First-principles data

## amorphous 3:2:1 indium-gallium-zinc oxide, O atom (bonded to 3 In and 1 Ga; 3.53 Å from the defect) at interstitial H (charge -1; as a hydroxyl; nearest metals In at 2.5 Å, In at 2.6 Å, Ga at 2.6 Å, In at 2.6 Å and In at 2.8 Å)
r²SCAN results
remark: such values missed their lab check; a learned potential made the glass; it may ionize in a larger cell; metals trap two of the electrons, and in HSE06 such forms are almost never as stable as charge +1
¹⁷O quadrupole coupling constant (C_Q): 1.56 MHz
quadrupolar asymmetry: 0.75

## amorphous GaZnO_x (Ga/Zn = 2/1), O atom (bonded to 1 Ga and 2 Zn; 3.78 Å from the defect) at an O vacancy (charge 0; the missing O was bonded to 2 Ga and 1 Zn; nearest metals Ga at 1.5 Å, Ga at 1.6 Å, Zn at 3.3 Å, Ga at 3.3 Å and Ga at 3.5 Å)
HSE06 on r2SCAN geometries results
remark: such values missed their lab check; a learned potential made the glass; the sign means little, as η is near 1
¹⁷O quadrupole coupling constant (C_Q): 4.59 MHz

## amorphous InGaO_x (In/Ga = 1/5), O atom (bonded to 2 In and 1 Ga; 2.59 Å from the defect) at an O vacancy (charge +2; the missing O was bonded to 1 In and 2 Ga; nearest metals Ga at 2.1 Å, Ga at 2.3 Å, In at 2.4 Å, Ga at 3.1 Å and Ga at 3.2 Å)
LAK on r2SCAN geometries results
remark: such values missed their lab check; a learned potential made the glass; includes a lasting rearrangement of the glass
¹⁷O quadrupole coupling constant (C_Q): 4.34 MHz

## amorphous 3:1:1 indium-gallium-zinc oxide, O atom (bonded to 3 In and 1 Zn; 3.95 Å from the defect) at an O vacancy holding one H (charge +1; as H on metal; the missing O was bonded to 3 In and 1 Zn; nearest metals In at 2.1 Å, In at 2.2 Å, Zn at 2.2 Å, In at 2.4 Å and Ga at 2.9 Å)
HSE06 on r2SCAN geometries results
remark: such values missed their lab check; a learned potential made the glass
¹⁷O quadrupole coupling constant (C_Q): -1.27 MHz

## amorphous GaZnO_x (Ga/Zn = 5/1), O atom (bonded to 3 Ga at 1.83 to 1.99 Å), quenched structure 6, no defects
LAK on r2SCAN geometries results
remark: such values missed their lab check; a learned potential made the glass
¹⁷O quadrupole coupling constant (C_Q): 5.52 MHz

## amorphous 2:1:3 indium-gallium-zinc oxide, O atom (bonded to 2 In and 2 Ga; 3.49 Å from the defect) at an O vacancy holding one H (charge -1; as H on metal; the missing O was bonded to 2 In, 1 Ga and 1 Zn; nearest metals In at 1.8 Å, In at 2.2 Å, Ga at 2.4 Å, Zn at 2.8 Å and Zn at 3.4 Å)
HSE06 on r2SCAN geometries results
remark: such values missed their lab check; a learned potential made the glass; it may ionize in a larger cell; metals trap two of the electrons, and in HSE06 such forms are almost never as stable as charge +1; includes a lasting rearrangement of the glass
¹⁷O quadrupole coupling constant (C_Q): -1.57 MHz

## low-density a-InGaZnO4 (ρ = 5.53 g/cm³), O atom (bonded to 2 In and 1 Ga; to 2 In and 2 Ga without the defect; 3.17 Å from the defect) at interstitial H (charge -1; as H on metal; nearest metals Ga at 1.5 Å, Ga at 2.7 Å, Ga at 2.8 Å, Ga at 3.2 Å and Zn at 3.3 Å)
r²SCAN results
remark: such values missed their lab check; a learned potential made the glass; usually not the lowest form at this charge; includes a lasting rearrangement of the glass
¹⁷O quadrupole coupling constant (C_Q): 4.44 MHz
quadrupolar asymmetry: 0.78

## amorphous 1:4:1 indium-gallium-zinc oxide, O atom (bonded to 3 Ga; 2.69 Å from the defect) at interstitial H (charge +1; as a hydroxyl; nearest metals Ga at 2.4 Å, In at 2.7 Å, Ga at 3.0 Å, Zn at 3.1 Å and Ga at 3.4 Å)
HSE06 on r2SCAN geometries results
remark: such values missed their lab check; a learned potential made the glass; the sign means little, as η is near 1
¹⁷O quadrupole coupling constant (C_Q): 6.07 MHz

## amorphous Ga-Zn oxide (Ga:Zn = 1:1), O atom (bonded to 2 Ga and 1 Zn; 3.78 Å from the defect) at interstitial H (charge +1; as a hydroxyl; nearest metals Ga at 2.4 Å, Zn at 2.5 Å, Ga at 2.6 Å, Zn at 3.1 Å and Zn at 3.1 Å)
LAK on r2SCAN geometries results
remark: such values missed their lab check; a learned potential made the glass; includes a lasting rearrangement of the glass
¹⁷O quadrupole coupling constant (C_Q): 3.81 MHz

## amorphous InZnO_x (In/Zn = 1/1), O atom (bonded to 3 In and 1 Zn at 2.05 to 2.22 Å), quenched structure 6, no defects
r2SCAN with semicore states results
remark: such values missed their lab check; a learned potential made the glass; the sign means little, as η is near 1
¹⁷O quadrupole coupling constant (C_Q): -3.03 MHz

## amorphous InZnO_x (In/Zn = 5/1), O atom (bonded to 3 In and 1 Zn; 3.80 Å from the defect) at an O vacancy (charge +2; the missing O was bonded to 1 In and 2 Zn; nearest metals Zn at 2.0 Å, Zn at 2.1 Å, In at 2.3 Å, Zn at 3.2 Å and In at 3.6 Å)
HSE06 on r2SCAN geometries results
remark: such values missed their lab check; a learned potential made the glass
¹⁷O quadrupole coupling constant (C_Q): -1.76 MHz

## amorphous 2:3:1 indium-gallium-zinc oxide, O atom (bonded to 1 In, 1 Ga and 2 Zn; 3.72 Å from the defect) at an O vacancy holding one H (charge -1; as H on metal; the missing O was bonded to 1 In, 2 Ga and 1 Zn; nearest metals Ga at 1.6 Å, Ga at 1.8 Å, Zn at 2.5 Å, In at 2.8 Å and Ga at 3.3 Å)
LAK on r2SCAN geometries results
remark: such values missed their lab check; a learned potential made the glass; metals trap two of the electrons, and in HSE06 such forms are almost never as stable as charge +1
¹⁷O quadrupole coupling constant (C_Q): -1.07 MHz

## amorphous In-Ga oxide (In:Ga = 2:1), O atom (bonded to 3 In and 1 Ga; 2.59 Å from the defect) at an O vacancy (charge 0; the missing O was bonded to 4 In; nearest metals In at 1.6 Å, In at 2.2 Å, In at 2.2 Å, In at 2.6 Å and In at 3.6 Å)
r²SCAN results
remark: such values missed their lab check; a learned potential made the glass
¹⁷O quadrupole coupling constant (C_Q): 2.90 MHz
quadrupolar asymmetry: 0.79

## amorphous InZnO_x (In/Zn = 2/1), O atom (bonded to 2 In and 2 Zn at 1.90 to 2.46 Å), quenched structure 8, no defects
LAK on r2SCAN geometries results
remark: such values missed their lab check; a learned potential made the glass
¹⁷O quadrupole coupling constant (C_Q): 3.02 MHz

## amorphous 1:2:1 indium-gallium-zinc oxide, O atom (neighbours In at 2.14 Å (which has 5 O), In at 2.17 Å (6 O), Zn at 2.18 Å (5 O), In at 2.19 Å (6 O); 2.9 Å from the defect) at an O vacancy holding one H (charge +1; as H on metal; the missing O was bonded to 1 In and 2 Ga; nearest metals Ga at 1.7 Å, In at 2.7 Å, Ga at 2.9 Å, Ga at 3.0 Å and Zn at 3.1 Å)
HSE06 on r2SCAN geometries results
remark: such values missed their lab check; a learned potential made the glass
¹⁷O quadrupole coupling constant (C_Q): -3.51 MHz
quadrupolar asymmetry: 0.89

## amorphous In-Ga-Zn oxide (In:Ga:Zn = 1:1:2), O atom (bonded to 1 In, 1 Ga and 1 Zn; 2.61 Å from the defect) at an O vacancy (charge +2; the missing O was bonded to 2 In and 2 Zn; nearest metals Zn at 1.8 Å, In at 2.3 Å, In at 2.3 Å, Zn at 2.8 Å and Ga at 3.3 Å)
r²SCAN results
remark: such values missed their lab check; a learned potential made the glass
¹⁷O quadrupole coupling constant (C_Q): 4.35 MHz
quadrupolar asymmetry: 0.34

## amorphous InGaO_x (In/Ga = 1/2), O atom (bonded to 1 In and 3 Ga at 1.90 to 2.54 Å), quenched structure 6, no defects
LAK on r2SCAN geometries results
remark: such values missed their lab check; a learned potential made the glass
¹⁷O quadrupole coupling constant (C_Q): 2.75 MHz

## amorphous InZnO_x (In/Zn = 1/2), O atom (bonded to 2 In and 2 Zn; 3.54 Å from the defect) at interstitial H (charge -1; as a hydroxyl; nearest metals Zn at 2.2 Å, In at 2.5 Å, Zn at 2.5 Å, Zn at 2.6 Å and Zn at 2.7 Å)
LAK on r2SCAN geometries results
remark: such values missed their lab check; a learned potential made the glass; it may ionize in a larger cell; metals trap two of the electrons, and in HSE06 such forms are almost never as stable as charge +1; includes a lasting rearrangement of the glass
¹⁷O quadrupole coupling constant (C_Q): 1.53 MHz

## amorphous 1:3:2 indium-gallium-zinc oxide, O atom (bonded to 2 Ga and 1 Zn at 1.84 to 2.10 Å), quenched structure 8, no defects
r2SCAN with semicore states results
remark: such values missed their lab check; a learned potential made the glass
¹⁷O quadrupole coupling constant (C_Q): 3.42 MHz

## amorphous 4:1:1 indium-gallium-zinc oxide, O atom (bonded to 3 In and 1 Zn at 2.07 to 2.19 Å), quenched structure 5, no defects
LAK on r2SCAN geometries results
remark: such values missed their lab check; a learned potential made the glass; the sign means little, as η is near 1
¹⁷O quadrupole coupling constant (C_Q): -1.76 MHz

## amorphous 10:1:1 indium-gallium-zinc oxide, O atom (bonded to 3 In and 1 Ga; 3.68 Å from the defect) at interstitial H (charge -1; as a hydroxyl; nearest metals In at 2.5 Å, In at 2.7 Å, In at 2.8 Å, Ga at 2.8 Å and Ga at 2.9 Å)
LAK on r2SCAN geometries results
remark: such values missed their lab check; a learned potential made the glass; it may ionize in a larger cell; metals trap two of the electrons, and in HSE06 such forms are almost never as stable as charge +1
¹⁷O quadrupole coupling constant (C_Q): 2.86 MHz

## amorphous GaZnO_x (Ga/Zn = 1/5), O atom (bonded to 4 Zn; 3.55 Å from the defect) at interstitial H (charge +1; as a hydroxyl; nearest metals Zn at 2.4 Å, Zn at 2.5 Å, Zn at 2.5 Å, Zn at 2.6 Å and Zn at 2.8 Å)
HSE06 on r2SCAN geometries results
remark: such values missed their lab check; a learned potential made the glass; includes a lasting rearrangement of the glass; the sign means little, as η is near 1
¹⁷O quadrupole coupling constant (C_Q): 2.52 MHz

## glassy Ga2O3, O atom (bonded to 3 Ga at 1.87 to 2.10 Å), quenched structure 6, no defects
r2SCAN with semicore states results
remark: such values missed their lab check; a learned potential made the glass
¹⁷O quadrupole coupling constant (C_Q): 4.17 MHz

## amorphous 1:3:6 indium-gallium-zinc oxide, O atom (bonded to 1 Ga and 3 Zn; 2.64 Å from the defect) at an O vacancy holding two H (charge +2; as one H on metal and a hydroxyl; the missing O was bonded to 1 Ga and 3 Zn; nearest metals Ga at 1.6 Å, Zn at 2.1 Å, Zn at 2.1 Å, Zn at 2.6 Å and In at 3.4 Å)
LAK on r2SCAN geometries results
remark: such values missed their lab check; a learned potential made the glass; the sign means little, as η is near 1
¹⁷O quadrupole coupling constant (C_Q): 2.68 MHz